Calculated properties

## zinc-blende GaAs (F-43m, cubic), vacancy–N defect pair (V_As–N_As), charge -1, C1 symmetry, local vibrational mode: the 2nd highest of 3
r²SCAN results
harmonic ¹⁴N → ¹⁵N isotope shift for the defect N atom: -14.6 cm⁻¹

## c-Si, C–Te defect pair (C_i–Te_Si), charge +2, C1 symmetry, local vibrational mode: the highest of 5, mainly a stretch of Si-C
r²SCAN results
Δω_harm (¹²C→¹³C at defect C): -25.5 cm⁻¹
change in harmonic wavenumber when one silicon-28 atom 1.80 Å from the defect's carbon is replaced by silicon-30: -5.9 cm⁻¹

## HfZrO4 (Pc), Y on Zr's site next to interstitial H, polar orthorhombic phase, Hf and Zr in alternate (001) planes, charge 0, C1 symmetry, local vibrational mode: the 3rd highest of 3, a bend or wag of H across its bond to O
r²SCAN results
remark: may lie within the host's longitudinal optical band
Δω_harm (¹⁶O → ¹⁸O at an O site 0.97 Å from the defect H): -2.1 cm⁻¹

## 4H-SiC (P6_3mc, hexagonal), O–O defect pair (O_i–O_C), 4H polytype, charge 0, C1 but nearly Cs symmetry, local vibrational mode: the 3rd highest of 3, mostly of atoms other than the defect's O and O, in a phonon gap
r²SCAN results
remark: its lab check passed, but had no case like this
Δω_harm (¹⁶O → ¹⁸O at both defect O atoms): -0.7 cm⁻¹

## α-quartz SiO2 (P3221), F on O's site next to a vacancy of O, charge 0, C1 symmetry, local vibrational mode: the only one, mainly a stretch of Si-F, in a phonon gap
r²SCAN results
remark: its lab check passed, but had no case like this; may lie within the host's longitudinal optical band
change in harmonic wavenumber when one silicon-28 atom 1.59 Å from the defect's fluorine is replaced by silicon-30: -13.4 cm⁻¹

## baddeleyite-type HfO2, O–Si defect pair (O_i–Si_Hf), charge -2, at a 3-fold site of O, C1 symmetry, local vibrational mode: the 2nd highest of 3
r²SCAN results
remark: its lab check passed, but had no case like this
²⁸Si→³⁰Si isotope shift of the harmonic frequency for the defect's Si atom: -8.4 cm⁻¹

## β-Si3N4 (P63/m), Hf on Si's site next to P on Si's site, charge -1, C1 but nearly Cs symmetry, local vibrational mode: the only one, mostly of atoms other than the defect's P, in a phonon gap
r²SCAN results
remark: its lab check passed, but had no case like this; the structure may be metastable in r2SCAN
isotopic shift in harmonic frequency on replacing ¹⁴N with ¹⁵N at a site 1.70 Å from the defect's P: -6.7 cm⁻¹

## wurtzite GaN (P6_3mc, hexagonal), H–B defect pair (H_i–B_Ga), charge +1, Cs symmetry, local vibrational mode: the highest of 13, mainly a stretch of N-H
r²SCAN results
H→D isotope shift of the defect's harmonic vibrational frequency: -954.2 cm⁻¹
H/D wavenumber ratio in the harmonic approximation on deuteration of the defect: 1.373
isotopic shift in harmonic frequency on replacing ¹⁴N with ¹⁵N at a site 1.01 Å from the defect's H: -6.9 cm⁻¹

## α-Al2O3 (R-3c, rhombohedral), H–Y defect pair (H_i–Y_Al), charge +1, C1 symmetry, local vibrational mode: the highest of 3, mainly a stretch of O-H
r²SCAN results
remark: rough, as the stretch pulls hard on its neighbours
H→D isotope shift of the defect's harmonic vibrational frequency: -886.6 cm⁻¹
H/D wavenumber ratio in the harmonic approximation on deuteration of the defect: 1.374
Δω_harm (¹⁶O → ¹⁸O at an O site 0.99 Å from the defect H): -10.2 cm⁻¹

## cubic CdTe, H–As defect pair (H_i–As_Te), charge 0, C3v symmetry, local vibrational mode: the 3rd highest of 3, mostly of atoms other than the defect's H, 2-fold degenerate
r²SCAN results
H→D isotope shift of the defect's harmonic vibrational frequency: -2.8 cm⁻¹
H/D wavenumber ratio in the harmonic approximation on deuteration of the defect: 1.014

## bixbyite In2O3, H–C defect pair (H_i–C_O), charge +1, C1 symmetry, local vibrational mode: the 4th highest of 6, mainly a stretch of O-C
r²SCAN results
remark: its lab check passed, but had no case like this
Δω_harm (¹²C→¹³C at defect C): -15.1 cm⁻¹
Δω_harm (¹⁶O → ¹⁸O at an O site 1.49 Å from the defect C): -22.2 cm⁻¹

## hafnon (HfSiO4), H–N defect pair (H_i–N_O), charge 0, C1 symmetry, local vibrational mode: the 2nd highest of 3, a bend or wag of H across its bond to N
r²SCAN results
remark: may lie within the host's longitudinal optical band
harmonic ¹⁴N → ¹⁵N isotope shift for the defect N atom: -4.9 cm⁻¹
change in harmonic wavenumber when one silicon-28 atom 1.70 Å from the defect's nitrogen is replaced by silicon-30: -1.0 cm⁻¹

## monoclinic ZrO2 (P2_1/c, monoclinic), O–O defect pair (O_i–O_i), charge +2, C1 symmetry, local vibrational mode: the highest of 2, mainly a stretch of O-O
r²SCAN results
remark: its lab check passed, but had no case like this
Δω_harm (¹⁶O → ¹⁸O at both defect O atoms): -25.1 cm⁻¹
isotopic shift in harmonic frequency on substituting ¹⁸O for ¹⁶O at a site 1.48 Å from the defect's O: -24.6 cm⁻¹

## zinc-blende InP (F-43m, cubic), vacancy–N defect pair (V_P–N_P), charge +3, Cs symmetry, local vibrational mode: the 3rd highest of 3
r²SCAN results
harmonic ¹⁴N → ¹⁵N isotope shift for the defect N atom: -12.0 cm⁻¹

## InGaZnO4 (P2/m, monoclinic), vacancy–Si defect pair (V_O–Si_Ga), Ga and Zn ordered in rows, charge +1, C1 but nearly Cs symmetry, local vibrational mode: the 3rd highest of 4
r²SCAN results
remark: its lab check passed, but had no case like this
²⁸Si→³⁰Si isotope shift of the harmonic frequency for the defect's Si atom: -12.2 cm⁻¹

## 2H-WSe2 (P6_3/mmc, hexagonal), H–H defect pair (H_i–H_i), 2H polytype, at the measured lattice, charge 0, Ci but nearly C2h symmetry, local vibrational mode: the 2nd highest of 5, mainly a rattling of the whole H2 molecule
r²SCAN results
harmonic isotopic wavenumber shift for H → D substitution at both H sites of the defect: -198.6 cm⁻¹
harmonic isotopic frequency ratio ω_H/ωD (D substituted at both H sites of the defect): 1.400

## molybdenite (MoS2) (P6_3/mmc, hexagonal), H–N defect pair (H_i–N_S), 2H polytype, at the measured lattice, charge 0, C3v symmetry, local vibrational mode: the 3rd highest of 5
r²SCAN results
H→D isotope shift of the defect's harmonic vibrational frequency: -17.9 cm⁻¹
H/D wavenumber ratio in the harmonic approximation on deuteration of the defect: 1.030
harmonic ¹⁴N → ¹⁵N isotope shift for the defect N atom: -16.8 cm⁻¹

## rutile SnO2, interstitial O, charge +1, C1 but nearly C2 symmetry, local vibrational mode: the 2nd highest of 2, in a phonon gap
r²SCAN results
remark: its lab check passed, but had no case like this
isotopic shift in harmonic frequency when the defect's ¹⁶O is replaced by ¹⁸O: -8.7 cm⁻¹
isotopic shift in harmonic frequency on substituting ¹⁸O for ¹⁶O at a site 1.33 Å from the defect's O: -11.5 cm⁻¹